First-principles data

TiO2 (P3121) by GFN1-xTB (tight binding) => energy relative to the P6222 phase 0.00 meV/atom
stishovite (SiO2) (P42/mnm) by DFT-PBEsol => energy relative to the P6222 phase 60.62 meV/atom
CrSi2 (Fm-3m) by MACE-MPA-0 (machine-learned potential) => energy relative to the P6222 phase 468.1 meV/atom
SnO2 (P3221) by PBE+D3(BJ) => energy relative to the P6222 phase -147.8 meV/atom
α-quartz GeO2 (P3121) by DFT-PBEsol (remark: doubtful) => energy relative to the P6222 phase -85.92 meV/atom
CO2 (P3121) by DFT-PBEsol => energy relative to the P6222 phase -153.8 meV/atom
Mg2Ni (I4/mcm) by LDA (VWN) (remark: doubtful: it includes the strain energy of another functional's geometry) => energy relative to the P6222 phase 3.36 meV/atom
tetragonal WSi2 (I4/mmm) by MACE-MPA-0 (machine-learned potential) => energy relative to the P6222 phase -72.00 meV/atom
MoSi2 (Fm-3m) by DFT (LDA) (remark: doubtful: it includes the strain energy of another functional's geometry) => energy relative to the P6222 phase 850.4 meV/atom
LuPO4 (P6422) by PBE+D3(BJ) (remark: doubtful: it includes the strain energy of another functional's geometry) => energy relative to the P6222 phase -0.02 meV/atom